DFT results

| Formula | Case | Theory | Clamped-ion piezoelectric stress constant e33 [C m⁻²] | Internal-strain contribution to the piezoelectric constant e33 [C m⁻²] | C33 at fixed internal atomic coordinates [GPa] |
|---|---|---|---|---|---|
| Mg and Hf co-doped wurtzite AlN (16.7% and 16.7% of cation sites, respectively) | single-domain (0001) epitaxial film, -2% biaxial strain, alloy modeled by one Al32Mg8Hf8N48 SQS | r2SCAN+rVV10 | -0.57 | 2.34 | 430 |